As measured, KCl (Fm-3m) has a band gap of 8.4 eV (direct). Calculations on potassium chloride with HSE06@PBE yield a calculated E_gap of 6.5 eV.

With DFT (PBE), we obtain for ReO3 (space group P6322) (+3% biaxial strain in the (0001) plane) a near-Fermi-level density of states (DOS, window half-width ≈ 0.2 eV) of 0.217 states/eV per atom, an E_strain of 19.62 meV/atom and an avg. in-plane stress (+ = tension) of 8.977 GPa.

Calculations on HfVTi2O8 (space group Cmm2) with MS2 yield a magnetic moment of 0.1 μ_B/atom.

Calculations on orthorhombic GeSi5Sn2 (space group No. 35) with DFT (PBE) yield a formation energy of 0.1 eV atom⁻¹.